Computed values

NaHMn2O5 (Cm) was studied in SevenNet-0 (machine-learned potential) (remark: not the ground state), where its shear modulus (Hill average) equals 18.09 GPa, its Young's modulus (Hill average) equals 48.39 GPa, its Poisson's ratio (Hill average) equals 0.338, its longitudinal speed of sound in a polycrystal equals 4.666 km/s, its transverse speed of sound in a polycrystal equals 2.311 km/s and its elastic Debye temperature equals 340.6 K.
Zr2Ni8AgGa intermetallic (R3m) was studied in SevenNet-l3i5 (machine-learned potential), where its shear modulus (Hill average) equals 51.72 GPa, its Young's modulus (Hill average) equals 142.5 GPa, its elastic constant C11 equals 274.0 GPa, its elastic constant C12 equals 160.6 GPa, its elastic constant C13 equals 147.5 GPa and its elastic constant C33 equals 288.1 GPa.
Fe5Mn intermetallic (P-3m1) was studied in MACE-MPA-0 (machine-learned potential), where its shear modulus (Hill average) equals 65.33 GPa, its Young's modulus (Hill average) equals 143.7 GPa, its elastic constant C11 equals 196.6 GPa, its elastic constant C12 equals 17.76 GPa, its elastic constant C13 equals -26.57 GPa and its elastic constant C33 equals 217.2 GPa.
Within DFT (PBEsol), In2SbAs (P-4m2) is found to have a shear modulus (Hill average) of 22.35 GPa, a Young's modulus (Hill average) of 58.13 GPa, an elastic constant C11 of 82.61 GPa, an elastic constant C12 of 24.95 GPa, an elastic constant C13 of 38.55 GPa and an elastic constant C33 of 67.36 GPa.
Within MACE-MPA-0 (machine-learned potential), Co2Ni2GeSi3 (Pm) is found to have a shear modulus (Hill average) of 80.84 GPa, a Young's modulus (Hill average) of 210.0 GPa, a Poisson's ratio (Hill average) of 0.299, a longitudinal speed of sound in a polycrystal of 6.511 km/s, a transverse speed of sound in a polycrystal of 3.487 km/s and an elastic Debye temperature of 503.1 K.
Ti3TaCo8 intermetallic (R3m) was studied in PET-OMat-S (machine-learned potential), where its shear modulus (Hill average) equals 100.1 GPa, its Young's modulus (Hill average) equals 254.7 GPa, its elastic constant C11 equals 328.7 GPa, its elastic constant C12 equals 120.4 GPa, its elastic constant C13 equals 109.5 GPa and its elastic constant C33 equals 341.4 GPa.
Within PET-MAD-S 1.6 (machine-learned potential), Sn2GeC (P-4m2) is found to have a shear modulus (Hill average) of 36.82 GPa, a Young's modulus (Hill average) of 95.74 GPa, an elastic constant C11 of 127.5 GPa, an elastic constant C12 of 47.54 GPa, an elastic constant C13 of 61.38 GPa and an elastic constant C33 of 122.9 GPa.
ThPt2 intermetallic (Fd-3m) was studied in MACE-MPA-0 (machine-learned potential), where its shear modulus (Hill average) equals 39.98 GPa, its Young's modulus (Hill average) equals 111.4 GPa, its elastic constant C11 equals 208.6 GPa, its elastic constant C12 equals 154.7 GPa, its elastic constant C44 equals 52.05 GPa and its Poisson's ratio (Hill average) equals 0.393.